Calculated properties

Formula, Symmetry, Theory, PDOS(EF) of palladium 4d orbitals per eV per atom of Pd, PDOS(EF) of copper 3d orbitals per eV per atom of Cu, PDOS(EF) of gallium 4s orbitals per eV per atom of Ga, PDOS(EF) of gallium 4p orbitals per eV per atom of Ga
PdCu3Ga3, P6_3/m, DFT-r2SCAN, 0.17, 0.087, 0.067, 0.25